DFT results

Al2In2PAs3 in C2/m | AM05 (remark: doubtful: it includes the strain energy of another functional's geometry) | energy of mixing from In4PAs3 and Al4PAs3 in the C2/m structure 24.60 meV/atom